- cubic titanium nitride in No. 225, interstitial P, kick-out configuration with P on the N site, in equilibrium with 1 bar P2, provided no compound precipitates: r2SCAN (remark: not checked against measurements; the small cell strains the interstitial, raising its energy) log10 of the solubility in P atoms per host atom (100 °C) -105.4, log10 of the solubility in P atoms per host atom (400 °C) -60.3, log10 of the solubility in P atoms per host atom (800 °C) -39.4
- 3C-gallium phosphide, Cu substitutional on Ga, μ_tot(q = 0) = 2 μB, μ_tot(q = -1) = 1 μB: HSE06 (remark: such values missed their lab check) emission width at 0 K (hole capture at charge -1) 0.11 eV